Relaxed structures from a DFT study of acetic acid adsorbed on bare amorphous Al2O3

They can include metastable forms and reference structures, such as a clean host or a free molecule. Learned potentials proposed many of the starting structures, and made any amorphous part.

A slab (Al36C2H10O59), relaxed in r2SCAN+rVV10 with the first 52 atoms held:
107
Lattice="10.3634 0 0 -0.0736 10.699 0 0 0 31" pbc="T T F"
H 0.559 4.656 5
H 9.607 0.713 5.199
H 5.632 10.403 5.731
O 0.467 5.129 5.829
O 9.748 10.666 5.761
H 9.216 6.821 6.071
O 5.081 10.394 6.52
H 5.85 3.325 6.611
H 1.074 0.032 6.696
O 8.667 6.339 6.703
O 9.895 2.857 6.856
O 7.309 9.059 6.923
O 7.394 1.112 7.008
O 5.21 2.731 7.013
O 2.407 3.369 7.13
Al 9.449 4.684 7.081
Al 1.776 5.05 7.104
O 2.843 6.349 7.106
Al 8.641 10.293 7.097
O 1.708 0.529 7.281
Al 1.059 2.227 7.485
Al 5.694 1.061 7.626
O 7.882 4.029 7.639
O 9.609 8.793 7.656
Al 8.473 2.212 7.85
Al 5.698 9.097 7.78
Al 8.071 7.673 7.858
O 3.776 9.044 8.201
Al 3.864 3.176 8.336
O 0.419 4.942 8.326
O 9.387 0.712 8.424
Al 3.141 7.388 8.432
O 4.031 1.361 8.509
O 6.329 7.542 8.528
Al 2.936 10.63 8.5
O 5.972 10.427 8.972
Al 6.879 4.149 9.114
O 0.801 2.328 9.245
O 5.134 4.168 9.174
Al 10.305 8.272 9.16
O 1.593 7.613 9.329
O 9.011 7.104 9.36
O 7.605 2.534 9.503
O 2.728 4.054 9.619
Al 0.226 0.58 9.739
O 4.096 6.629 9.674
Al 0.954 4.024 9.782
O 1.936 10.629 9.955
O 7.274 5.504 10.122
Al 5.875 6.843 10.183
O 9.971 9.604 10.252
Al 4.009 4.947 10.604
Al 5.854 10.131 10.681
Al 8.945 6.014 10.762
Al 8.11 1.844 11.003
O 10.142 4.618 10.983
Al 1.879 7.19 11.06
O 9.784 1.369 11.162
O 6.237 8.41 11.157
O 7.272 0.353 11.421
O 0.146 7.327 11.525
O 2.472 5.627 11.631
O 5.219 5.932 11.64
O 4.382 10.568 11.596
O 4.532 3.466 11.732
Al 2.479 10.382 11.694
Al 10.095 8.993 11.891
O 2.603 8.518 11.961
O 2.236 1.45 12.339
O 7.549 2.735 12.474
O 8.538 5.8 12.491
O 0.784 10.227 12.537
Al 0.403 1.275 12.684
O 8.541 8.978 12.729
Al 6.866 8.374 12.825
Al 3.423 2.607 12.852
Al 5.882 3.232 12.889
Al 9.903 4.617 12.868
Al 7.897 10.606 13.027
O 10.33 2.934 13.212
Al 4.869 0.045 13.375
Al 2.39 5.374 13.4
Al 5.118 6.042 13.359
O 4.932 1.809 13.567
O 6.367 9.943 13.602
O 9.165 0.876 13.764
O 0.702 5.603 13.79
O 6.432 7.092 13.843
Al 2.741 8.358 13.786
O 2.95 3.864 13.902
O 6.089 4.651 13.932
O 3.538 6.677 13.913
Al 8.685 2.586 13.962
Al 7.723 5.773 14.104
O 3.56 9.832 14.098
O 8.708 4.275 14.478
Al -0.004 7.007 14.58
O 1.221 8.146 14.577
O 8.771 6.834 15.071
O 7.399 2.104 15.255
H 8.254 4.108 15.878
C 6.981 2.773 16.238
H 4.91 2.714 16.323
O 7.581 3.838 16.641
C 5.746 2.362 16.939
H 5.68 1.277 16.987
H 5.68 2.817 17.923

A slab (Al36C2H10O59), relaxed in r2SCAN+rVV10 with the first 52 atoms held:
107
Lattice="10.3634 0 0 -0.0736 10.699 0 0 0 31" pbc="T T F"
H 0.559 4.656 5
H 9.607 0.713 5.199
H 5.632 10.403 5.731
O 0.467 5.129 5.829
O 9.748 10.666 5.761
H 9.216 6.821 6.071
O 5.081 10.394 6.52
H 5.85 3.325 6.611
H 1.074 0.032 6.696
O 8.667 6.339 6.703
O 9.895 2.857 6.856
O 7.309 9.059 6.923
O 7.394 1.112 7.008
O 5.21 2.731 7.013
O 2.407 3.369 7.13
Al 9.449 4.684 7.081
Al 1.776 5.05 7.104
O 2.843 6.349 7.106
Al 8.641 10.293 7.097
O 1.708 0.529 7.281
Al 1.059 2.227 7.485
Al 5.694 1.061 7.626
O 7.882 4.029 7.639
O 9.609 8.793 7.656
Al 8.473 2.212 7.85
Al 5.698 9.097 7.78
Al 8.071 7.673 7.858
O 3.776 9.044 8.201
Al 3.864 3.176 8.336
O 0.419 4.942 8.326
O 9.387 0.712 8.424
Al 3.141 7.388 8.432
O 4.031 1.361 8.509
O 6.329 7.542 8.528
Al 2.936 10.63 8.5
O 5.972 10.427 8.972
Al 6.879 4.149 9.114
O 0.801 2.328 9.245
O 5.134 4.168 9.174
Al 10.305 8.272 9.16
O 1.593 7.613 9.329
O 9.011 7.104 9.36
O 7.605 2.534 9.503
O 2.728 4.054 9.619
Al 0.226 0.58 9.739
O 4.096 6.629 9.674
Al 0.954 4.024 9.782
O 1.936 10.629 9.955
O 7.274 5.504 10.122
Al 5.875 6.843 10.183
O 9.971 9.604 10.252
Al 4.009 4.947 10.604
Al 5.877 10.111 10.679
Al 8.943 6.041 10.776
Al 8.087 1.829 10.996
O 10.133 4.615 10.978
Al 1.828 7.172 11.052
O 9.767 1.358 11.178
O 6.277 8.397 11.152
O 7.239 0.37 11.469
O 0.099 7.335 11.474
O 2.476 5.619 11.604
O 5.226 5.945 11.644
O 4.389 10.545 11.556
Al 2.514 10.343 11.707
O 4.5 3.524 11.789
Al 10.088 9.002 11.924
O 2.535 8.499 11.957
O 2.319 1.479 12.265
O 7.553 2.79 12.42
Al 0.558 1.348 12.545
O 8.509 5.817 12.493
O 0.762 10.291 12.558
Al 9.886 4.652 12.848
Al 6.909 8.348 12.824
O 8.538 9.054 12.762
Al 3.452 2.621 12.896
Al 5.903 3.277 12.88
Al 7.804 10.627 13.12
O 0.001 2.895 13.16
Al 4.845 0.041 13.335
Al 2.397 5.407 13.361
Al 5.169 6.07 13.366
O 4.968 1.813 13.551
O 6.284 9.877 13.596
O 0.713 5.601 13.698
Al 8.736 2.638 13.85
Al 2.689 8.353 13.79
O 3.563 6.678 13.886
O 6.485 7.091 13.88
O 2.827 3.839 13.96
O 6.077 4.654 13.952
O 3.425 9.909 13.959
O 8.749 0.966 14.122
Al 7.787 5.769 14.171
O 8.71 4.229 14.435
O 1.223 8.075 14.611
Al 0.182 6.775 14.973
O 8.857 6.76 15.14
H 1.972 3.728 15.204
O 1.341 3.525 16.015
O 0.985 5.718 16.293
C 0.744 4.518 16.572
H 9.148 4.614 17.27
C 10.095 4.186 17.607
H 10.005 3.115 17.759
H -0.003 4.688 18.538

A slab (Al36C2H10O59), relaxed in r2SCAN+rVV10 with the first 52 atoms held:
107
Lattice="10.3634 0 0 -0.0736 10.699 0 0 0 31" pbc="T T F"
H 0.559 4.656 5
H 9.607 0.713 5.199
H 5.632 10.403 5.731
O 0.467 5.129 5.829
O 9.748 10.666 5.761
H 9.216 6.821 6.071
O 5.081 10.394 6.52
H 5.85 3.325 6.611
H 1.074 0.032 6.696
O 8.667 6.339 6.703
O 9.895 2.857 6.856
O 7.309 9.059 6.923
O 7.394 1.112 7.008
O 5.21 2.731 7.013
O 2.407 3.369 7.13
Al 9.449 4.684 7.081
Al 1.776 5.05 7.104
O 2.843 6.349 7.106
Al 8.641 10.293 7.097
O 1.708 0.529 7.281
Al 1.059 2.227 7.485
Al 5.694 1.061 7.626
O 7.882 4.029 7.639
O 9.609 8.793 7.656
Al 8.473 2.212 7.85
Al 5.698 9.097 7.78
Al 8.071 7.673 7.858
O 3.776 9.044 8.201
Al 3.864 3.176 8.336
O 0.419 4.942 8.326
O 9.387 0.712 8.424
Al 3.141 7.388 8.432
O 4.031 1.361 8.509
O 6.329 7.542 8.528
Al 2.936 10.63 8.5
O 5.972 10.427 8.972
Al 6.879 4.149 9.114
O 0.801 2.328 9.245
O 5.134 4.168 9.174
Al 10.305 8.272 9.16
O 1.593 7.613 9.329
O 9.011 7.104 9.36
O 7.605 2.534 9.503
O 2.728 4.054 9.619
Al 0.226 0.58 9.739
O 4.096 6.629 9.674
Al 0.954 4.024 9.782
O 1.936 10.629 9.955
O 7.274 5.504 10.122
Al 5.875 6.843 10.183
O 9.971 9.604 10.252
Al 4.009 4.947 10.604
Al 5.857 10.125 10.682
Al 8.946 6.019 10.758
Al 8.115 1.841 11.001
O 10.13 4.618 10.988
Al 1.888 7.2 11.061
O 9.788 1.368 11.162
O 6.235 8.4 11.168
O 7.27 0.35 11.421
O 0.164 7.339 11.521
O 2.482 5.635 11.626
O 5.233 5.91 11.646
O 4.383 10.565 11.593
O 4.513 3.446 11.707
Al 2.473 10.386 11.695
Al 10.096 8.996 11.89
O 2.613 8.525 11.969
O 2.235 1.445 12.346
O 7.542 2.742 12.456
O 8.536 5.888 12.48
O 0.778 10.229 12.545
Al 0.392 1.283 12.696
O 8.545 8.981 12.731
Al 5.874 3.205 12.826
Al 6.882 8.354 12.832
Al 3.416 2.602 12.857
Al 9.871 4.623 12.886
Al 7.897 10.606 13.027
O 10.334 2.939 13.225
Al 4.878 0.038 13.366
Al 2.384 5.375 13.392
Al 5.112 6.036 13.36
O 4.944 1.803 13.556
O 6.372 9.928 13.605
O 9.145 0.898 13.761
O 0.701 5.619 13.782
Al 2.762 8.363 13.791
O 2.956 3.872 13.892
O 3.544 6.676 13.91
O 6.443 7.061 13.859
Al 8.67 2.62 13.989
O 6.005 4.592 13.96
Al 7.807 5.835 14.127
O 3.582 9.831 14.113
O 8.684 4.316 14.383
Al 0.042 7.024 14.601
O 1.265 8.158 14.617
O 8.812 6.911 15.089
O 7.455 2.107 15.322
H 5.985 4.004 15.264
O 5.997 3.549 16.221
C 6.74 2.51 16.273
H 6.048 0.856 17.349
C 6.694 1.719 17.531
H 7.685 1.34 17.769
H 6.278 2.302 18.347

A slab (Al36C2H10O59), relaxed in r2SCAN+rVV10 with the first 52 atoms held:
107
Lattice="10.3634 0 0 -0.0736 10.699 0 0 0 31" pbc="T T F"
H 0.559 4.656 5
H 9.607 0.713 5.199
H 5.632 10.403 5.731
O 0.467 5.129 5.829
O 9.748 10.666 5.761
H 9.216 6.821 6.071
O 5.081 10.394 6.52
H 5.85 3.325 6.611
H 1.074 0.032 6.696
O 8.667 6.339 6.703
O 9.895 2.857 6.856
O 7.309 9.059 6.923
O 7.394 1.112 7.008
O 5.21 2.731 7.013
O 2.407 3.369 7.13
Al 9.449 4.684 7.081
Al 1.776 5.05 7.104
O 2.843 6.349 7.106
Al 8.641 10.293 7.097
O 1.708 0.529 7.281
Al 1.059 2.227 7.485
Al 5.694 1.061 7.626
O 7.882 4.029 7.639
O 9.609 8.793 7.656
Al 8.473 2.212 7.85
Al 5.698 9.097 7.78
Al 8.071 7.673 7.858
O 3.776 9.044 8.201
Al 3.864 3.176 8.336
O 0.419 4.942 8.326
O 9.387 0.712 8.424
Al 3.141 7.388 8.432
O 4.031 1.361 8.509
O 6.329 7.542 8.528
Al 2.936 10.63 8.5
O 5.972 10.427 8.972
Al 6.879 4.149 9.114
O 0.801 2.328 9.245
O 5.134 4.168 9.174
Al 10.305 8.272 9.16
O 1.593 7.613 9.329
O 9.011 7.104 9.36
O 7.605 2.534 9.503
O 2.728 4.054 9.619
Al 0.226 0.58 9.739
O 4.096 6.629 9.674
Al 0.954 4.024 9.782
O 1.936 10.629 9.955
O 7.274 5.504 10.122
Al 5.875 6.843 10.183
O 9.971 9.604 10.252
Al 4.009 4.947 10.604
Al 5.893 10.106 10.676
Al 8.937 6.038 10.785
Al 8.102 1.834 10.993
O 10.154 4.635 11.006
Al 1.83 7.177 11.058
O 9.781 1.364 11.182
O 6.297 8.39 11.15
O 7.237 0.386 11.478
O 0.107 7.348 11.513
O 4.402 10.53 11.54
O 2.454 5.626 11.626
O 5.211 5.94 11.638
O 4.571 3.471 11.684
Al 2.529 10.347 11.704
Al 10.09 9.027 11.923
O 2.544 8.506 11.954
O 2.348 1.481 12.22
O 7.598 2.817 12.405
Al 0.6 1.376 12.526
O 8.508 5.833 12.511
O 0.768 10.31 12.565
Al 3.502 2.621 12.822
Al 5.926 3.254 12.819
Al 6.922 8.334 12.826
O 8.54 9.083 12.755
Al 9.906 4.684 12.895
Al 7.791 10.643 13.133
O 0.018 2.9 13.178
Al 4.866 0.042 13.314
Al 2.403 5.376 13.393
Al 5.118 6.04 13.354
O 5.015 1.802 13.498
O 6.287 9.856 13.601
Al 2.74 8.363 13.777
Al 8.75 2.658 13.852
O 2.978 3.86 13.853
O 6.081 4.631 13.895
O 0.733 5.588 13.863
O 3.549 6.687 13.893
O 6.424 7.077 13.862
O 3.437 9.933 13.938
O 8.671 0.998 14.174
Al 7.652 5.698 14.156
O 8.739 4.273 14.418
O 1.31 8.119 14.668
O 8.815 7.127 14.775
Al 0.232 6.873 14.983
O 7.643 5.858 16.212
C 8.669 6.939 16.188
H 8.108 5.074 16.537
H 7.115 8.379 16.47
O 9.888 6.521 16.607
H 8.769 8.984 16.743
C 8.094 8.14 16.884
H 8.001 7.931 17.948

A slab (Al36C2H10O59), relaxed in r2SCAN+rVV10 with the first 52 atoms held:
107
Lattice="10.3634 0 0 -0.0736 10.699 0 0 0 31" pbc="T T F"
H 0.559 4.656 5
H 9.607 0.713 5.199
H 5.632 10.403 5.731
O 0.467 5.129 5.829
O 9.748 10.666 5.761
H 9.216 6.821 6.071
O 5.081 10.394 6.52
H 5.85 3.325 6.611
H 1.074 0.032 6.696
O 8.667 6.339 6.703
O 9.895 2.857 6.856
O 7.309 9.059 6.923
O 7.394 1.112 7.008
O 5.21 2.731 7.013
O 2.407 3.369 7.13
Al 9.449 4.684 7.081
Al 1.776 5.05 7.104
O 2.843 6.349 7.106
Al 8.641 10.293 7.097
O 1.708 0.529 7.281
Al 1.059 2.227 7.485
Al 5.694 1.061 7.626
O 7.882 4.029 7.639
O 9.609 8.793 7.656
Al 8.473 2.212 7.85
Al 5.698 9.097 7.78
Al 8.071 7.673 7.858
O 3.776 9.044 8.201
Al 3.864 3.176 8.336
O 0.419 4.942 8.326
O 9.387 0.712 8.424
Al 3.141 7.388 8.432
O 4.031 1.361 8.509
O 6.329 7.542 8.528
Al 2.936 10.63 8.5
O 5.972 10.427 8.972
Al 6.879 4.149 9.114
O 0.801 2.328 9.245
O 5.134 4.168 9.174
Al 10.305 8.272 9.16
O 1.593 7.613 9.329
O 9.011 7.104 9.36
O 7.605 2.534 9.503
O 2.728 4.054 9.619
Al 0.226 0.58 9.739
O 4.096 6.629 9.674
Al 0.954 4.024 9.782
O 1.936 10.629 9.955
O 7.274 5.504 10.122
Al 5.875 6.843 10.183
O 9.971 9.604 10.252
Al 4.009 4.947 10.604
Al 5.888 10.113 10.677
Al 8.96 6.045 10.778
Al 8.096 1.83 10.995
O 10.145 4.613 11.007
Al 1.831 7.172 11.045
O 6.288 8.394 11.144
O 9.778 1.379 11.175
O 7.252 0.368 11.478
O 0.101 7.331 11.476
O 4.4 10.544 11.542
O 2.453 5.627 11.626
O 4.578 3.475 11.688
O 5.204 5.954 11.651
Al 2.525 10.364 11.685
O 2.546 8.522 11.903
Al 10.11 9.006 11.947
O 2.344 1.505 12.21
O 7.584 2.806 12.412
Al 0.597 1.383 12.514
O 8.542 5.851 12.511
O 0.771 10.329 12.537
Al 3.499 2.634 12.823
Al 5.919 3.255 12.836
Al 6.9 8.338 12.816
O 8.541 9.046 12.785
Al 9.902 4.643 12.89
Al 7.79 10.62 13.139
O -0.002 2.88 13.202
Al 4.843 0.039 13.323
Al 2.382 5.387 13.396
Al 5.094 6.063 13.369
O 5 1.802 13.51
O 6.268 9.851 13.589
Al 2.654 8.382 13.722
O 0.706 5.556 13.845
Al 8.727 2.629 13.874
O 3 3.885 13.854
O 6.072 4.65 13.904
O 3.51 6.724 13.899
O 6.452 7.068 13.86
O 3.401 9.927 13.93
Al 7.672 5.678 14.072
O 8.655 0.971 14.187
O 8.682 4.242 14.423
O 1.079 8.159 14.354
Al 0.19 6.848 14.964
O 8.763 6.781 15.108
H 8.657 6.696 16.115
O 0.677 6.419 16.623
O 9.038 6.411 17.623
C 10.261 6.241 17.654
H 1.148 4.891 18.712
C 0.6 5.814 18.905
H 1.34 6.569 19.176
H 10.255 5.673 19.715
